| Formula | Space group | System | Functional | Result |
|---|---|---|---|---|
| ScIn2S4 | Imma | Al substituting for In (4-fold site), 1 in 8 | r²SCAN | DOS near EF (about ±0.4 eV) 0.310 states/eV per atom |
| K₂YSbS₄ | P2/m, monoclinic | neutral antisite Sb on the S sublattice (SbS) (next to 2 Sb and 1 Y), 32-atom cell | optPBE-vdW | net spin magnetic moment per cell 0.987 μB; maximum spin magnetic moment on a single atom 0.116 μB |
| SrLaCuSe₃ | P2₁/m, monoclinic | - | HSE06 | shortest interatomic distance 2.504 angstrom |
| CaGa4 | P-1 | neutral Ga vacancy (site 2 of 2), 25-atom cell | PBEsol | DOS near EF (about ±0.4 eV) 0.318 states/eV per atom |